DFT results

## In2SiS (space group I-42d)
HSE06+D3 results
calculated least direct gap: 1.44 eV
calculated band gap with spin-orbit coupling: 1.42 eV
density: 4.60 g/cm³
energy above competing phases: 146 meV/atom

## Zn3BeO4 (space group I-42m)
r2SCAN+rVV10 results
bulk modulus: 170 GPa

## NbAs (space group I41md), (103) surface
the study of a molecule's splitting in DFT (r2SCAN, on a path from the gas that only a learned potential relaxed) results
remark: on the Nb side of (103)
barrier to splitting gaseous H2 in r2SCAN: 0 eV

## Zr4SiC2 (space group P6_3/mmc)
r²SCAN results
formation energy: -0.8 eV per atom

## RbOCN (space group Ima2)
HSE06 results
calculated least direct gap: 6.24 eV
calculated band gap with spin-orbit coupling: 6.16 eV

## Sc2H3As3O9 (space group Pnma)
r²SCAN results
formation energy: -1.7 eV per atom

## ZrNbCo4 (space group F-43m)
r²SCAN results
bulk modulus: 186 GPa

## Y4ThN4 (space group R-3m)
r²SCAN results
net magnetic moment: 0.0 μB per atom

## cubic Hf3N4 (space group I-43d)
r²SCAN results
electronic permittivity by r2SCAN: 10.08

## Sc3SiSe2 (space group C2/c)
r²SCAN results
density: 4.33 g/cm³
energy above competing phases: -4 meV/atom
cohesive energy: 5.18 eV/atom
states at Fermi level: 0.31 per eV per atom

## Er4Zr3O12 (space group P-1), substitutional Tc impurity at the Zr site
the study of a defect in HSE06 (with r2SCAN's lattice and size correction) results
remark: 4f levels left out
defect's donor level by HSE06, below the conduction-band bottom: 3.80 eV
defect's acceptor level by HSE06, above the valence-band top: 4.35 eV
defect's deepest level by HSE06, from the nearer band edge: 2.08 eV

## Lu3AlO6 (space group R-3), interstitial Mg
the study of a defect (r2SCAN, against HSE06's band edges) results
defect's formation energy in mid-gap, under the growth that favours it: 0.49 eV
interstitial's formation energy in mid-gap, from its element: 0.07 eV

## Ni2Te4Br (space group R-3m)
r2SCAN+rVV10 results
net magnetic moment: 0.0 μB per atom

## SrLaAgS3 (space group Pnma)
DD-r2SCANH with spin-orbit coupling results
calculated band gap: 3.5 eV

## ZrNb3C4 (space group R-3m), neutral C monovacancy, under carbon-rich conditions
r²SCAN results
formation energy: 0.0 eV

## ScNi3As2 (space group C2/m)
r²SCAN results
density: 7.41 g/cm³
energy above competing phases: 5 meV/atom
cohesive energy: 4.63 eV/atom
states at Fermi level: 0.52 per eV per atom

## ScHf5N6 (space group C2/m), Al interstitial defect
r²SCAN results
remark: with one N atom pushed out of its site
voltage for one added Al atom: -2.98 V
volume that one added Al atom takes up: 24.4 Å³

## Na2UO2(BO3) (space group Cmcm)
HSE06 results
formation energy: -2.8 eV per atom

## La4PtCu3 (space group Pmm2)
r²SCAN results
shear modulus: 11 GPa
Young's modulus: 31 GPa

## AgIn2SbTe2 (space group I-4m2)
a search for surface states (r2SCAN) results
remark: a narrow gap among heavy atoms, without spin-orbit coupling
calculated semilocal surface band gap: 0.11 eV

## Fe2GeO5 (space group P-1)
r2SCAN+U results
shear modulus: 75 GPa
Young's modulus: 191 GPa

## ScNbGe (space group P4/nmm), (001)-oriented surface
r²SCAN results
surface energy: 1.1 J/m²

## CuZn3Ni36O40 (space group P-1)
r2SCANh results
formation energy: -1.5 eV per atom

## PbSnTe2 (space group R-3m)
the study of doping limits (r2SCAN+rVV10, against HSE06's band edges) results
n-type doping limit below the conduction-band bottom: 0.268 eV
p-type doping limit above the valence-band top: -0.56 eV